* C<sub>13</sub>H<sub>16</sub>O<sub>3</sub> (space group P2<sub>1</sub>): r2SCAN+rVV10 electron DOS effective mass 15 m_e, CB effective density of states at 300 K 1.4e+21 per cm³, gap to the next-higher conduction band 0.00 eV, hole effective mass m<sub>p</sub>* 13 m_e, hole DOS effective mass 11 m_e, effective density of states in the valence band at 300 K 8.9e+20 per cm³